Computed values

PET-OMat-S (machine-learned potential) gives Bi₅Ga₄In (R3m, rhombohedral) a G_H of 16.51 GPa, an E_Hill of 42.76 GPa, a C11 of 59.66 GPa, a C12 of 24.34 GPa, a C13 of 19.86 GPa and a C33 of 65.45 GPa.